Task: estimate the r²SCAN result for a SiTe2Yb4(213) slab in #122 (remark: may be polar).
Answer: surface energy 0.74 J/m²